r2SCAN + spin-orbit coupling predicts that Cs2Sr3Br8 (space group C2/m) has a VB spin splitting of 0.00 meV, a linear spin-splitting coefficient for holes of 0.00 eV Å, a spin-orbit-induced spin splitting in the conduction band of 0.00 meV and a conduction-band spin-splitting coefficient α of 0.00 eV Å.
r2SCAN + spin-orbit coupling gives CaMgAsBr (space group R-3m, no. 166) a VB spin splitting of 0.00 meV, a linear spin-splitting coefficient for holes of 0.00 eV Å, a spin-orbit-induced spin splitting in the conduction band of 0.00 meV and a conduction-band spin-splitting coefficient α of 0.00 eV Å.
r2SCAN + spin-orbit coupling predicts that PtSBr2 (space group P-1, no. 2) has a VB spin splitting of 0.00 meV, a linear spin-splitting coefficient for holes of 0.00 eV Å, a spin-orbit-induced spin splitting in the conduction band of 0.00 meV and a conduction-band spin-splitting coefficient α of 0.00 eV Å.
r2SCAN + spin-orbit coupling predicts that Ag3Sc3TiSe8 (space group R-3m, no. 166) has a VB spin splitting of 0.00 meV, a linear spin-splitting coefficient for holes of 0.00 eV Å, a spin-orbit-induced spin splitting in the conduction band of 0.00 meV and a conduction-band spin-splitting coefficient α of 0.00 eV Å.